Q: What does PET-OMAD-S (machine-learned potential) give for Ag2AsPN4 (space group I-4)?
A: The elastic-constant Debye temperature T_D is 426.2 K.

Task: estimate the DFT-PBEsol result for orthorhombic Cu3TiS2Te2 (space group Cmm2).
Answer: elastic-constant Debye temperature T_D 225.3 K

Task: estimate the PET-MAD-S 1.6 (machine-learned potential) result for orthorhombic In3BP3As (space group Amm2).
Answer: elastic-constant Debye temperature T_D 324.7 K

Task: estimate the DFT-PBEsol result for monoclinic ordered Ga0.5Al0.5Sb (space group P21/m).
Answer: elastic-constant Debye temperature T_D 251.8 K

Q: What does DFT-PBEsol give for rhombohedral BaPdH2 (space group R-3m)?
A: The elastic-constant Debye temperature T_D is 148.4 K.

Task: estimate the DFT-PBEsol result for triclinic Na2ScInI4Br2 (space group P-1).
Answer: elastic-constant Debye temperature T_D 124.7 K

Task: estimate the DFT-PBEsol result for tetragonal CaWS4 (space group I41/a).
Answer: elastic-constant Debye temperature T_D 208.6 K

Task: estimate the DFT-PBEsol result for orthorhombic ordered In0.6Ga0.4As (space group Imm2).
Answer: elastic-constant Debye temperature T_D 268.4 K